r²SCAN + a Boltzmann size-effect model predicts that LuCu2 (space group Imma, no. 74) ((100) top surface, current along [010], single crystal with fully diffuse surfaces) (remark: not checked against measurements; its bulk resistivity comes from a calculation that missed its lab check) has a square-wire resistivity at 295 K and 5 nm linewidth of 37.2 micro-ohm cm, a square-wire resistivity at 295 K and 10 nm linewidth of 29.5 micro-ohm cm and a square-wire resistivity at 295 K and 20 nm linewidth of 25.3 micro-ohm cm.

PBEsol + a Boltzmann size-effect model gives TaIr (space group Pmma, no. 51) ((010) top surface, current along [001], single crystal with fully diffuse surfaces) (remark: not checked against measurements; its bulk resistivity comes from a calculation that missed its lab check; the lattice has imaginary phonons at 295 K in one or more functionals) a square-wire resistivity at 295 K and 5 nm linewidth of 39.1 micro-ohm cm, a square-wire resistivity at 295 K and 10 nm linewidth of 32.3 micro-ohm cm and a square-wire resistivity at 295 K and 20 nm linewidth of 29.0 micro-ohm cm.

RPBE + a Boltzmann size-effect model gives MoCo2B4 (space group Immm, no. 71) (averaged over orientations, single crystal with fully diffuse surfaces) (remark: not checked against measurements; its bulk resistivity comes from a calculation that missed its lab check) a square-wire resistivity at 295 K and 5 nm linewidth of 45.3 micro-ohm cm, a square-wire resistivity at 295 K and 10 nm linewidth of 28.9 micro-ohm cm, a square-wire resistivity at 295 K and 20 nm linewidth of 20.6 micro-ohm cm and a square-wire resistivity at 295 K and 50 nm linewidth of 15.6 micro-ohm cm.

r²SCAN + a Boltzmann size-effect model gives LiIr3 (space group Imm2, no. 44) ((010) top surface, current along [100], single crystal with fully diffuse surfaces) (remark: not checked against measurements; its bulk resistivity comes from a calculation that missed its lab check) a square-wire resistivity at 295 K and 5 nm linewidth of 13.6 micro-ohm cm, a square-wire resistivity at 295 K and 10 nm linewidth of 11.4 micro-ohm cm and a square-wire resistivity at 295 K and 20 nm linewidth of 10.2 micro-ohm cm.

r²SCAN + a Boltzmann size-effect model gives LiRh3 (space group Imm2) ((101) top surface, current along [11-1], single crystal with fully diffuse surfaces) (remark: not checked against measurements; its bulk resistivity comes from a calculation that missed its lab check) a square-wire resistivity at 295 K and 5 nm linewidth of 35.6 micro-ohm cm, a square-wire resistivity at 295 K and 10 nm linewidth of 25.8 micro-ohm cm and a square-wire resistivity at 295 K and 20 nm linewidth of 20.9 micro-ohm cm.

r²SCAN + a Boltzmann size-effect model gives Pd3Be (space group Cmcm, no. 63) ((010) top surface, current along [100], single crystal with fully diffuse surfaces) (remark: not checked against measurements; its bulk resistivity comes from a calculation that missed its lab check) a square-wire resistivity at 295 K and 5 nm linewidth of 10.6 micro-ohm cm, a square-wire resistivity at 295 K and 10 nm linewidth of 7.49 micro-ohm cm and a square-wire resistivity at 295 K and 20 nm linewidth of 5.78 micro-ohm cm.

r²SCAN + a Boltzmann size-effect model gives Nb3B4 (space group Immm) ((111) top surface, current along [1-10], single crystal with fully diffuse surfaces) (remark: not checked against measurements; its bulk resistivity comes from a calculation that missed its lab check) a square-wire resistivity at 295 K and 5 nm linewidth of 24.4 micro-ohm cm, a square-wire resistivity at 295 K and 10 nm linewidth of 16.8 micro-ohm cm and a square-wire resistivity at 295 K and 20 nm linewidth of 12.8 micro-ohm cm.

r²SCAN + a Boltzmann size-effect model gives CaNiIn4 (space group Cmcm, no. 63) ((100) top surface, current along [001], single crystal with fully diffuse surfaces) (remark: not checked against measurements; its bulk resistivity comes from a calculation that missed its lab check) a square-wire resistivity at 295 K and 5 nm linewidth of 48.0 micro-ohm cm, a square-wire resistivity at 295 K and 10 nm linewidth of 32.0 micro-ohm cm and a square-wire resistivity at 295 K and 20 nm linewidth of 23.4 micro-ohm cm.

RPBE + a Boltzmann size-effect model predicts that HfAu3 (space group Pmmn, no. 59) (averaged over orientations, single crystal with fully diffuse surfaces, with the a axis shorter than b) (remark: not checked against measurements; its bulk resistivity comes from a calculation that missed its lab check) has a square-wire resistivity at 295 K and 5 nm linewidth of 58.0 micro-ohm cm, a square-wire resistivity at 295 K and 10 nm linewidth of 41.2 micro-ohm cm, a square-wire resistivity at 295 K and 20 nm linewidth of 33.0 micro-ohm cm and a square-wire resistivity at 295 K and 50 nm linewidth of 28.3 micro-ohm cm.